Computed values

Formula  Case  Functional  Remark  Quadrupole coupling C_Q of ⁷¹Ga [MHz]  Field-gradient asymmetry η
amorphous Ga2O3  Ga atom (neighbours O at 1.87, 1.92, 1.94 and 2.09 Å; H at 1.78 Å; nearest metal Ga at 2.91 Å; 1.78 Å from the defect) at an O vacancy holding one H (charge +1; as H on metal; the missing O was bonded to 3 Ga; nearest metals Ga at 1.8 Å, Ga at 2.2 Å, Ga at 2.3 Å, Ga at 3.1 Å and Ga at 3.6 Å)  LAK on r²SCAN geometries  such values missed their lab check; a learned potential made the glass  -15.3  0.40